formula; system; theory; remark; ground-state Bader charge of W [e]; Q_Bader of W (final state, incl. core-hole charge) [e]
pristine W(110); "surface W atom (bonded to H and 10 W; level with the adsorbate-free surface's top heavy atom) beside reacted B2H6 (split into BH3 (on W), BH2 (on W) and H (on W)), coverage 0.88 per nm²"; r2SCAN on r2SCAN+rVV10 geometries; other products may be lower; 0.08; -0.50